Computed values

- Cl/Si(100) at a coverage of 10.2 atoms/nm² (starting from the clean p(2×2) buckled-dimer surface), one impact of a neutral 15 eV Ar atom, impinging normally, impact parameters 1.55 Å (Cl, 0.7 Å below the top) and 1.81 Å (Cl, 1.9 Å below the top), slab 0 K: PBEsol on r2SCAN geometries (remark: not checked against measurements; one trajectory, not a mean) post-impact energy of the relaxed slab and all species leaving it, kinetic energy excluded, with respect to the original slab and the isolated projectile 1.47 eV
- fluorinated monoclinic HfO2(-111), with 18.3 F per nm², one impact of a neutral 25 eV Cl atom, incident along the normal, on a line that passes 1.14 Å from F 1.0 Å above the top and 1.30 Å from Hf 0.5 Å below the top, slab at 0 K: r2SCAN (remark: not checked against measurements; one trajectory, not a mean; too near zero to tell its sign) post-impact energy of the relaxed slab and all species leaving it, kinetic energy excluded, with respect to the original slab and the isolated projectile -0.01 eV
- bare (100) face of W, one impact of a neutral 25 eV He atom, normal incidence, impact parameter 1.63 Å to a topmost W and 1.06 Å to a second W 1.5 Å below the top, T = 0 K: r2SCAN+rVV10 on r2SCAN geometries (remark: not checked against measurements; a longer run might end differently; the slab is thin for this impact; one trajectory, not a mean) lasting energy change of the relaxed slab holding the He and whatever left it, at rest, relative to the untouched slab and the free projectile 5.86 eV